Computed values

Compound, Space group, Method, Result
Y-Zr-Ir compound Y2Zr5Ir3, No. 36, DFT-r2SCAN, Y 4d PDOS per atom integrated over occupied states 2.1; occupied Y 4d band centre relative to E_F -1.89 eV; Zr 4d PDOS per atom integrated over occupied states 3.0; occupied Zr 4d band centre relative to E_F -2.08 eV; Ir 5d PDOS per atom integrated over occupied states 7.9; occupied Ir 5d band centre relative to E_F -3.18 eV
W2U11Li8Na2O44, No. 2, DFT-r2SCAN, O 2p PDOS per atom integrated over occupied states 4.5; O 2p-band center vs. VBM (occupied states) -2.53 eV